Simulation summary

Ti(CO3)2 (P21/c), no spin
functional: r²SCAN
mean atomic volume: 11.1 A^3/atom